- tetragonal ThV2O6 in P4/mmm, no. 123: DFT-r2SCAN (remark: the magnetic order is undecided) maximum local magnetic moment 0.80 μB, saturation magnetization 0.21 T, magnitude of the spin polarization at the Fermi level 100 %, energy gain of the FM state over the most stable alternative spin configuration 2 meV per magnetic atom